Benchmark for LiY3GeS7 (P63)

Density: calculated: r2SCAN meta-GGA 3.87 g/cm³ | experiment: 3.962 g/cm³ (hexagonal, X-ray density)